Calculated properties

CdO₄Rb₂Zn₂ [C2/m] / r2SCAN / mean electron effective mass: 0.35 m_e
Ba₂NbO₆Rh [P6₃/mmc] / r2SCAN / mean electron effective mass: 3.10 m_e
F₆HgSr [R3̄m] / r2SCAN / mean electron effective mass: 5.70 m_e
CuP₂Se [Pbca] / r2SCAN+rVV10 / mean electron effective mass: 0.64 m_e
cobalt hydroxyphosphate (Co₂(PO₄)(OH)) [Pnnm] / r2SCAN+U / mean electron effective mass: 24.00 m_e
C₁₅H₁₅NO₆S [P1̄] / r2SCAN+rVV10 / mean electron effective mass: 9.40 m_e
CoKSe₃Ti [P2₁/m] / r2SCAN / mean electron effective mass: 1.20 m_e
C₁₁H₁₇N₅O₅ [C2] / r2SCAN+rVV10 / mean electron effective mass: 9.90 m_e